Calculated properties

Task: estimate the HSE12s result for a (0001)-oriented surface of rhombohedral Ag4Cu (space group R-3m) (film thickness 11.4 Å).
Answer: theoretical band-gap energy 0.00 eV

Task: estimate the HSE06 result for a (110)-oriented surface of cubic ScAgZn2 (space group Fm-3m) (film thickness 4.5 Å).
Answer: theoretical band-gap energy 0.00 eV

Q: What does PBEsol give for a (100)-oriented surface of tetragonal TbRh2B2C (space group I4/mmm) (film thickness 7.5 Å)?
A: The theoretical band-gap energy is 0.00 eV.

Task: estimate the HSE06 result for a (101) slab of Sr2YCu3O6 (~11 Å thick, indexed on the ordered crystal's axes).
Answer: theoretical band-gap energy 0.00 eV

Task: estimate the HSE06@PBE result for a freestanding sheet of rhombohedral Ga2SeS (space group R3m) (2-layer slab).
Answer: theoretical band-gap energy 2.57 eV

Q: What does HSE06 give for the (100) surface of SrCoNiP2 (space group I-4m2) (3.8 Å film) (remark: doubtful)?
A: The theoretical band-gap energy is 0.56 eV.

Q: What does r2SCAN+D3(BJ)-ATM give for a (100)-oriented surface of orthorhombic B2NP (space group Pmn21) (film thickness 7.2 Å)?
A: The theoretical band-gap energy is 1.94 eV.

Task: estimate the PBEsol result for Sc2Pd2Ag (space group P4/mbm).
Answer: theoretical band-gap energy 0.00 eV

Q: What does HSEsol give for a (100) slab of SrPd2InSn (~9 Å thick, indexed on the ordered crystal's axes, outermost Sn replaced by Si)?
A: The theoretical band-gap energy is 0.00 eV.

Task: estimate the vdW-DF-cx result for a (11-20) slab of KCuTe (~11 Å thick, indexed on the ordered crystal's axes).
Answer: theoretical band-gap energy 1.21 eV

Task: estimate the HSE06 result for Ca2Pb3As3O12Cl (space group P63/m).
Answer: theoretical band-gap energy 4.79 eV

Task: estimate the r2SCAN result for a (010)-oriented surface of orthorhombic Y3RhPd2InSn2 (space group Amm2) (film thickness 13.3 Å).
Answer: theoretical band-gap energy 0.00 eV